r2SCAN gives a silicon–vacancy defect pair (SiSb–VSb) in cubic GaSb (remark: Si_Sb–v_Sb can rearrange into a lower defect; v_Sb can rearrange into a lower defect) a complex binding energy (Si_Sb⁻ + V_Sb⁺ ⇌ (Si_Sb-V_Sb)⁰, energy released on pairing) of 0.31 eV.

DD-RSH-CAM predicts that a fluorine substitutional on oxygen (FO) in coesite (SiO2) (site 8f at 0.21 0.46 0.98) has an ε(+/0) − Ev of 7.34 eV, a donor ionization energy (+/0) of 3.17 eV, an acceptor ionization energy (0/-) of 7.74 eV and an Ec − ε(0/-) of 2.77 eV.

r2SCAN with HSE06 band edges predicts that interstitial O in Lu2WO6 (P212121) has a number of unpaired electrons per defect of charge +2 of 0.00, a number of unpaired electrons per defect of charge +1 of 1, a number of unpaired electrons per defect of charge 0 of 0.00 and a number of unpaired electrons per defect of charge -2 of 0.00.

r2SCAN predicts that the (10-11) surface of Ga3AlO6 (R-3) (ending in AlO over O, from the bulk band edges) has an electron affinity (EA) of 3.2 eV.

r2SCAN+rVV10 with HSE06 band edges gives O on Bi's site in Ca2BiF (P21/c) (in the growth that favours it most) a formation energy (EF = Eg/2) of 2.37 eV.

PBE0 predicts that a carbon–zirconium defect pair (CO–ZrAl) in α-Al2O3 (R-3c, #167) (remark: C_O–Zr_Al(+5) may not be converged; the host may rearrange around C_O–Zr_Al(+5); C_O(+4) may not be converged) has a complex binding energy (C_O⁴⁺ + Zr_Al⁺ ⇌ (C_O-Zr_Al)⁵⁺, energy released on pairing) of -1.25 eV.

r2SCAN gives the (001) surface plane of intermetallic VGa (P4/mmm, #123) (top layer V, then Ga) a work function Φ of 4.8 eV.

HSE06 gives a copper interstitial (Cu_i) in baddeleyite (ZrO2) (remark: further charges may be stable) an ε(3+/2+) − Ev of 0.74 eV, an Ec − ε(3+/2+) of 4.52 eV, an ε(2+/+) − Ev of 2.47 eV, an Ec − ε(2+/+) of 2.79 eV, an ε(+/-) − Ev of 4.63 eV and an Ec − ε(+/-) of 0.63 eV.

r2SCAN+rVV10 gives KAgHfTe2Se (P21/m, #11) a calculated direct band gap of 0.33 eV and a bandgap calculated with spin–orbit coupling (SOC) of 0.23 eV.

r2SCAN gives the (110) surface plane of L12 LiAl3 (top layer a half-occupied layer of LiAl, then 2 Al) a surface energy γ of 0.9 J/m2.

r2SCAN predicts that the (2-21) surface of Ca4HfN4 (P-1) (ending in Ca4HfN4 over Ca4HfN4) has an outward shift δz of outer Hf atoms with respect to mid-slab of -0.07 angstrom.

r2SCAN+rVV10 with HSE06 band edges gives an oxygen substitutional on sulfur (OS) in zirconium sulfide ZrS3 (Cmcm, #63) (site 4c at 0 0.72 0.25, in the growth that favours it most) an energy of formation for net charge 0 with the electron chemical potential at the VBM of 1.32 eV.

HSE06 predicts that the (010) surface plane of cryolite-type Na3AlH6 (top layer H, then H and NaH, from the bulk band edges) has an ionisation energy of 5.8 eV.

r2SCAN+U predicts that the (10-11) surface of CoAs2O6 (P-31m) (ending in half a plane of Co over O) has a calculated electronic band gap of the surface of 2.77 eV.

r2SCAN predicts that the (001) surface of Sc5IrIn4 (P4/mmm) (ending in Sc over Ir and, on the other side, ending in In over Sc, In, Sc, In and Sc) has a mean surface energy γ of 1.37 J/m2 and a mean direction-averaged surface stress (tensile positive) of -0.3 N/m.

r2SCAN gives a neutral vacancy on the magnesium sublattice (VMg) in double perovskite Ba2MgMoO6 (Mg-rich) a formation energy before relaxation of 10.18 eV and a ΔM_tot of 0.0 μ_B.